Task: estimate the PBEsol on r²SCAN geometries result for Ga on Ta's site in amorphous Ir45Ta55 (mean over sites) (remark: the same calculation in r2SCAN missed its lab check; a learned potential made the glass; some hops end in hardly any well; only 2 sites gave a value; sites were chosen for an easy hop of the host's atom).
Answer: ΔQ relative to Ta self-diffusion (ΔE_m − E_b, vacancy mechanism, E_b > 0 for attraction) -0.09 eV